Computed values

- Si<sub>2</sub>Cl<sub>6</sub>(ads) → SiCl<sub>2</sub>SiCl<sub>3</sub>(ads) + Cl(ads) on NiSi(010) (Ni/Si termination, b < a < c): rev-vdW-DF2 (remark: DFT didn't follow the whole path) stretched Si-Cl bond length in the TS geometry (bond breaking) 2.12 Å, rigid-slab imaginary frequency at the first-order saddle point, given as a positive number 75 cm^-1, net QTAIM charge on the adsorbate in the transition state -0.27 e, zero-point energy correction to the forward activation energy -0.02 eV
- the reaction SiCl4* → SiCl3* + Cl* on Si-terminated Mo3Si(110) precovered with 3.0 CO per nm², 1.35 nm² cell: rev-vdW-DF2 (remark: DFT didn't follow the whole path) stretched Si-Cl bond length in the TS geometry (bond breaking) 2.15 Å, rigid-slab imaginary frequency at the first-order saddle point, given as a positive number 101 cm^-1, net QTAIM charge on the adsorbate in the transition state -0.21 e, zero-point energy correction to the forward activation energy -0.02 eV
- loss of one Cl atom from adsorbed SiCl<sub>2</sub>OCH(CH<sub>3</sub>)<sub>2</sub> to the Si/Ti-terminated Ti<sub>5</sub>Si<sub>3</sub>(0001) surface, leaving SiClOCH(CH<sub>3</sub>)<sub>2</sub>* and Cl*: rev-vdW-DF2 (remark: the program warned about an electronic state; further bonds break past the saddle) stretched Si-Cl bond length in the TS geometry (bond breaking) 3.42 Å, rigid-slab imaginary frequency at the first-order saddle point, given as a positive number 40 cm^-1, net QTAIM charge on the adsorbate in the transition state -1.12 e, zero-point energy correction to the forward activation energy -0.03 eV